Computed values

We ran HSE on vanadium on the germanium site in rutile GeO$_{2}$ (space group #136) and found that its distance between V and its nearest neighbor O in the +1 charge state is 1.83 Å, its V off-site displacement, q = +1 is 0.00 Å, its distance between V and its nearest neighbor O in the 0 charge state is 1.90 Å, its V off-site displacement, q = 0 is 0.00 Å, its distance between V and its nearest neighbor O in the -1 charge state is 1.96 Å and its V off-site displacement, q = -1 is 0.00 Å.
When an O atom (bonded to 1 In and 3 Zn; 3.49 Å from the defect) at interstitial H (charge -1; as H on metal; nearest metals Zn at 1.6 Å, Zn at 1.7 Å, In at 3.0 Å, Zn at 3.0 Å and In at 3.1 Å) in indium zinc oxide (amorphous, 1 In per 3 Zn) is calculated with LAK on r2SCAN geometries (remark: such values missed their lab check; a learned potential made the glass; the structure isn't a minimum in HSE06; usually not the lowest form at this charge), the ¹⁷O quadrupole coupling C_Q (eQV_zz/h) is 2.89 MHz.
When Ar trapped at a vacancy of Ti in TiAl3 (space group I4/mmm) (Ar next to 12 Al, including the vacancy's formation, Ar taken from Ar gas, removed Ti referred to the pure element) is calculated with PBEsol on rescaled r2SCAN geometries (remark: not checked against measurements), the heat of solution without zero-point correction is 6.97 eV and the energy of solution corrected for zero-point vibrations using r2SCAN frequencies is 7.00 eV.
We ran r²SCAN on carbon on the oxygen site paired with scandium on the hafnium site in baddeleyite-type HfO$_{2}$ (O site (3 × Hf, 2.04–2.14 Å), q = +3) (remark: such values missed their lab check) and found that its O 1s E$_{B}$(defective) − E$_{B}$(pristine) in the initial-state picture for an atom 1.5 Å from the defect centre is 2.94 eV, its O 1s E$_{B}$(defective) − E$_{B}$(pristine) in the initial-state picture for an atom 1.6 Å from the defect centre is 3.09 eV, its O 1s E$_{B}$(defective) − E$_{B}$(pristine) in the initial-state picture for an atom 2.3 Å from the defect centre is 0.89 eV, its O 1s E$_{B}$(defective) − E$_{B}$(pristine) in the initial-state picture for an atom 2.7 Å from the defect centre is 0.61 eV, its initial-state O 1s ΔBE referenced to the defect-free host (1 atom, distance to defect center 3.0 Å, algebraic minimum over 2 nonequivalent sites at that distance) is 0.55 eV and its initial-state O 1s core-level shift (CLS, binding-energy scale) from pristine bulk for one atom in the shell 3.0 Å from the defect center, higher in value of the shell's 2 site classes is 1.08 eV.
We ran r²SCAN on Ar at the (10-12)[1-210] symmetric tilt grain boundary in hcp Ru (one solute atom per 0.69 nm²) (remark: only its sign was checked against measurements) and found that its Rice-Wang ΔW$_{sep}$ per solute, no solute migration to a better surface site after cleavage (< 0 embrittling) is -5.34 eV and its ΔW$_{sep}$ per unit area, no solute redistribution after cleavage is -1.25 J m-2.
When the band of the rock of CH3 bonded to C (mixed with the skeletal bend at Mo bonded to four N; the 4th highest in wavenumber of 4 such; one mode per cell) at the reacting site after the step N-H* + Mo(NtBu)2(NMe2)2 → N-Mo(NtBu)2(NMe2)* + HNMe2 on β-Si$_{3}$N$_{4}$(0001) surface terminated with 6.0 NH$_{2}$ and 6.0 NH per nm² (simulation cell of 1.5 nm²) is calculated with rev-vdW-DF2 (remark: such values missed their lab check in r2SCAN+rVV10; the product may have lower forms; less sure, as it couples to atoms that were held), the harmonic vibrational frequency is 302 cm⁻¹.
We ran rev-vdW-DF2 on the surface reaction AlClI* → AlI* + Cl* over η2-CuAl(001) (Al/Cu termination, b < c < a setting) and found that its Al-Cl bond length in the transition state (breaking bond) is 3.01 Å, its imaginary frequency of the transition state (magnitude, rigid slab) is 61 cm⁻¹, its transition-state net Bader charge of the adsorbate is -0.99 e and its zero-point energy correction to the forward activation energy is -0.02 eV.
When the etch step (*N)(*O)2Si(NH2) + HF(g) → (*O)2SiF(NH2) + *NH (HF breaking the Si-N back bond, with a neighbouring group of the surface as the proton's relay) on amorphous Si2N2O with 1.7 NH2, 3.4 OH and 3.4 NH per nm² (at the Si that starts bonded to O at 1.63, O at 1.64, N at 1.71 and N at 1.72 Å, whose 1.72 Å bond breaks, 1.18 nm² cell) is calculated with rev-vdW-DF2//r2SCAN+rVV10 (remark: not checked against measurements; its edge-sharing tetrahedra may be unusually reactive; one patch of a glass that a learned potential made; one site of one small amorphous model; the surface is metastable, as it has a lower form), the relative energy of the product (separated reactants = 0) is -0.44 eV.
When the etch step (*O)3SiF + HF(g) → (*O)2SiF2 + *OH (HF breaking the Si-O back bond; biaxially strained by +4%) on (101) surface of α-cristobalite SiO$_{2}$ with a single-silanol density of 4.9 nm⁻² (in-plane cell area of 1.76 nm²) is calculated with transition-state theory on HSE06-D3(BJ)//r2SCAN+rVV10 with a CCSD(T) cluster correction (remark: r2SCAN+rVV10 missed its lab check on barriers; a higher saddle may lie on the way), the log10 of the reaction rate per free site in s⁻¹ from the gas phase at 1 Torr and 250 °C is -7.8, the log10 of the reaction rate per free site in s⁻¹ from the gas phase at 1 Torr and 600 °C is -3.6, the log10(k/s⁻¹) for barrier crossing from the adsorbed state at 25 °C is -16.9, the log10(k/s⁻¹) for barrier crossing from the adsorbed state at 250 °C is -4.2 and the log10(k/s⁻¹) for barrier crossing from the adsorbed state at 600 °C is 2.5.
When one impact of a neutral 50 eV Ar atom on Si(111):H (one H per top Si atom) after exchange of 7.8 H per nm² for F (impinging normally, impact parameters 1.72 Å (F, 1.6 Å above the top) and 1.72 Å (Si, at the top), slab 0 K, depth below the host's uppermost atom, negative if above) is calculated with r2SCAN molecular dynamics (remark: one trajectory, not a mean), the shortest projectile–atom distance in the 27.7 fs snapshot is 1.40 Å, the shortest projectile–atom distance in the 28.7 fs snapshot is 1.39 Å, the shortest projectile–atom distance in the 115.2 fs snapshot is 2.91 Å, the shortest projectile–atom distance in the 212.3 fs snapshot is 2.39 Å, the shortest projectile–atom distance in the 338.3 fs snapshot is 2.61 Å and the shortest projectile–atom distance in the 506.3 fs snapshot is 2.71 Å.
We ran HSE on K adatom on freestanding monolayer 1T-SnSe$_{2}$ (remark: a carrier spreads over the cell; such sites, shapes and spins missed their lab check) and found that its total magnetic moment (spin only) in charge state 0 is 1 μB, its shortest K–Se interatomic distance at charge 0 is 3.27 Å, its height of the K atom above the outermost atomic plane (q = 0) is 2.41 Å and its net Bader charge of K in the 0 charge state is 0.89 e.
We ran ωB97M-V//ωB97X-D3(BJ) on the abstraction Nb(CH$_{3}$O)$_{5}$(g) + OH(g) → Nb(CH$_{3}$O)$_{4}$(HCHO)(g) + H$_{2}$O(g) (remark: this method missed its lab check on transition metals' reaction enthalpies) and found that its heat of reaction ΔH at 298 K is -103.0 kJ/mol, its free enthalpy of reaction Δ$_{r}$G at 100 °C and 1 bar is -108.5 kJ/mol, its free enthalpy of reaction Δ$_{r}$G at 200 °C and 1 bar is -110.1 kJ/mol, its free enthalpy of reaction Δ$_{r}$G at 300 °C and 1 bar is -111.8 kJ/mol and its free enthalpy of reaction Δ$_{r}$G at 400 °C and 1 bar is -113.6 kJ/mol.
We ran PBEsol on r2SCAN geometries on one W interstitial in carbon-doped oxide (SiCOH) with one in four bridges being CH$_{2}$ (Fermi energy at midgap) (remark: not checked against measurements; the glass is a bond-switching model; no lower charge was tried) and found that its preferred charge state is 0.00 e.
When Ni on La's site in hexagonal La2O3 (space group P-3m1) (net spin 6 μB at charge +3 and 5 μB at charge +2) is calculated with DD-r2SCAN (remark: the same atoms are lower as another defect; the spin is unsure), the mass-weighted lattice relaxation ΔQ between the +3 and +2 charge states is 3.40 amu^½ Å and the maximum atomic displacement between charge states +3 and +2 is 0.16 Å.
When the reaction Zr(CH3)(Cp)* → Zr(Cp)* + CH3* on Al-terminated D023-ZrAl3(110) is calculated with harmonic transition-state theory on optB88-vdW//rev-vdW-DF2 (remark: the same calculation in rev-vdW-DF2 missed its lab check on barriers), the log10 k$_{fwd}$ (s⁻¹) at 200 °C is 8.8, the log10 k$_{fwd}$ (s⁻¹) at 300 °C is 9.6, the log10 k$_{fwd}$ (s⁻¹) at 400 °C is 10.2 and the log10 of the reverse rate coefficient in s⁻¹ per surface site at 300 °C, for unit coverages of the reacting species is 7.2.
When the reaction Rh(acac)(cod)* → Rh(cyclo[CH2CH2CHCHCH2CHCHCH])(acac)* + H* on Rh(211) precovered with 4.5 Si per nm² (1.78 nm² cell, acac: acetylacetonate, cod: 1,5-cyclooctadiene) is calculated with harmonic transition-state theory on rev-vdW-DF2 (remark: this method missed its lab check on clean surfaces' barriers; may be too fast, as any rise to the separated fragments isn't counted), the log10 k$_{fwd}$ (s⁻¹) at 200 °C is 4.7, the log10 k$_{fwd}$ (s⁻¹) at 300 °C is 6.1, the log10 k$_{fwd}$ (s⁻¹) at 400 °C is 7.1 and the log10 of the fraction of gas-phase collisions with the surface that lead to reaction at 300 °C is 0.0.